First-principles data

- a-SiO2 with a surface OH coverage of 4.1 per nm², (cyclopentadienyl)tris(dimethylamido)hafnium adsorbed on a full inhibitor layer of butylphosphonic acid (bound by BuPO3H2 + OH* → PC4H10O3* + H2O; 3.4 per nm²), 1.45 nm² cell: ωB97M-V//r2SCAN+rVV10 (remark: not checked against measurements; one patch of a glass that a learned potential made; the slab has a lower form) energy of molecular adsorption, with negative values meaning bound -0.94 eV